First-principles data

With DFT (PBEsol), we obtain for ZrTi<sub>3</sub> (P-6m2, #187) a density of states within about 0.2 eV of the Fermi level of 1.109 states/eV per atom, a mean Fermi velocity of 2.217 10⁵ m/s, a Drude plasma energy (mean over directions) of 3.189 eV, a Drude plasma energy (in the basal plane) of 3.516 eV, a Drude plasma energy (along c) of 2.406 eV and a resistivity times mean free path, ρλ (mean over directions) of 15.26 10⁻¹⁶ Ω m².